Simulation summary

Formula	Theory	Remark	Result
amorphous SiMgOxNy (Si:Mg = 78:22, O:N = 75:25)	r2SCAN+rVV10	a learned potential made the glass	gravimetric density 2.630 g/cm³; modulus of elasticity 104 GPa; mean cationic coordination number ⟨CN⟩ 4.13; average bond length d_avg 1.760 Å; energy of formation -2.44 eV/atom
amorphous In0.7Sn0.3O1.65	r2SCAN with HSE06's shift	a learned potential made the glass	RI at 633 nm 2.123
amorphous Al0.37B0.33Si0.22Y0.08O1.61	r2SCAN+rVV10	a learned potential made the glass	gravimetric density 2.715 g/cm³; modulus of elasticity 76.6 GPa; mean cationic coordination number ⟨CN⟩ 4.04; average bond length d_avg 1.723 Å; energy of formation -2.98 eV/atom
amorphous Co46Ni29Zr16Mo9	r2SCAN meta-GGA	a learned potential made the glass	gravimetric density 8.612 g/cm³; mean coordination number 12.2; average bond length d_avg 2.636 Å; energy of formation -0.00862 eV/atom